First-principles data

Formula & Case & Method & Remark & Result \\
\hline
OH,H-co-terminated Si(100)-(2×1), one OH and one H per dimer, with same-side placement of every OH in the row & etch step (*Si)2(*SiH)Si(OH) + HCl(g) → (*Si)2SiCl(OH) + *SiH2 (HCl breaking the Si-Si dimer bond), lateral cell area of 1.18 nm² & rev-vdW-DF2//r²SCAN+rVV10 & r2SCAN+rVV10 missed its lab check on barriers & intrinsic activation energy (relative to the adsorbed reactant) 0.96 eV; ETS − E_separated reactants 0.45 eV; activation energy of the reverse reaction 1.31 eV \\
Cl-terminated α-cristobalite SiO2(101) (4.9 Cl/nm²) & reaction Cl* + BuSH → SBu* + HCl (BuSH = butanethiol), lateral cell area: 1.63 nm² & r²SCAN+rVV10 & this method missed its lab check on barriers & Ea from the adsorbed state 1.41 eV; energy of the transition state with respect to the separated reactants 1.00 eV \\